compound; space group; system; method; result; experiment
Ba7ZnW8O32 (barium zinc tungsten oxide); P1, No. 1; spin polarisation off; B3LYP; heat of formation -2.79 eV atom⁻¹; -
orthorhombic MgGeN2; Pna21; (010) surface; G₀W₀@r2SCAN, with the vacuum from r2SCAN; G0W0 electron affinity 2.42 eV; -
BeP2 (beryllium phosphide); C2/c, No. 15; C dopant on a P site; the study of a defect (r2SCAN, against HSE06's band edges); formation energy of the defect with the Fermi level at mid-gap, under growth conditions that favour it 1.66 eV; -
CuHg2AlS4; I-4; -; r2SCAN; ε_∞ (r2SCAN) 8.17; -
B2 NiAl; -; (110)-oriented surface; r2SCAN; E_ad of O using r²SCAN -0.683 eV; -
MgZnSe2 (magnesium zinc selenide); Pmn21, No. 31; -; G0W0 with the Wannier-Mott model (from r2SCAN); G0W0-BSE energy of the first direct exciton 3.48 eV; -
Cu3Se2; P-421m; (101) surface; r2SCAN; work function φ 5.25 eV; -
AgCuGeTe3; P21/m, No. 11; -; r2SCAN+rVV10; magnetic moment per atom 0.00 Bohr magnetons per atom; -
YGe64 (yttrium germanide); P-43m, No. 215; Co interstitial; r2SCAN; total magnetic moment of the cell with one extra Co atom relative to the pristine cell 0.00 μB; -
rh-In2O3; -; -; r2SCAN+rVV10; "density 7.30 g/cm3; crystal binding energy relative to isolated atoms 4.66 eV atom⁻¹"; "density = 7.31 g/cm³ (rhombohedral); In2O3 (Ia-3): cohesive energy = 4.46 eV per atom (heats of formation)"
NiV11O18 (nickel vanadium oxide); P1, No. 1; -; r2SCAN; heat of formation -2.56 eV atom⁻¹; -
intermetallic CaSc16Al47; I4/mmm, No. 139; -; r2SCAN; "density 3.03 g/cm3; formation energy with respect to competing phases 33 meV atom⁻¹; crystal binding energy relative to isolated atoms 4.13 eV atom⁻¹; DOS at the Fermi level 0.33 per eV per atom"; -